Pca2_1 Hf0.5Zr0.5O2 (111) slab in vacuum (2 cation layers), polar axis [001], Hf planes alternating with Zr planes, O → 2 F substitution at a coverage of 4 per 45 Å² on each surface / r2SCAN+rVV10 (remark: not checked against measurements; it may have no barrier to the lower form; only metastable) / mean d(M–O_3c) at the P⁺ surface: 2.14 Å / average q_Bader of O bound to 3 cations (P+ face): -1.29 e / mean d(M–O_4c) at the P⁺ surface: 2.22 Å / average q_Bader of O bound to 4 cations (P+ face): -1.33 e
Pca2_1 ZrO2 (111) slab in vacuum (5 cation layers), c as the polar axis, 4 O removed from each side per 46 Å² cell, 2 F added for every O removed / r2SCAN+rVV10 (remark: not checked against measurements) / mean d(M–O_3c) at the P⁺ surface: 2.13 Å / average q_Bader of O bound to 3 cations (P+ face): -1.30 e / mean d(M–O_4c) at the P⁺ surface: 2.20 Å / average q_Bader of O bound to 4 cations (P+ face): -1.34 e
free-standing rhombohedral (R3) HfO2(111) slab with 3 cation layers, hkl for a 5.1 × 5.1 × 5.1 Å cell, adsorbate-free, P+ and P− faces assigned as cut / r2SCAN+rVV10 (remark: not checked against measurements; the film left that phase as it relaxed, and what it became depends on the search) / average bond length d_avg of O coordinated to 3 metal atoms at the surface with negative polarization charge: 2.21 Å / ⟨q_Bader⟩ of O bound to 3 cations at the P− face: -1.35 e / average bond length d_avg of O coordinated to 4 metal atoms at the surface with negative polarization charge: 2.18 Å / ⟨q_Bader⟩ of O bound to 4 cations at the P− face: -1.34 e
free-standing (110) film of 10 cation layers cut from zinc blende (F-43m) ZnO, Miller indices referred to a 4.5 × 4.5 × 4.5 Å cell, clean surface / r2SCAN+rVV10 (remark: not checked against measurements) / mean d(M–O_3c) at the surface: 1.89 Å / average Bader charge of 3-fold coordinated surface O: -1.21 e
a free-standing (100) film of 6 cation layers cut from β (C2/m) Ga2O3, indexed on a 12.2 × 3.0 × 5.8 Å cell, at -2% biaxial strain, bare / r2SCAN+rVV10 (remark: not checked against measurements) / mean d(M–O_3c) at the surface: 1.93 Å / average Bader charge of 3-fold coordinated surface O: -1.28 e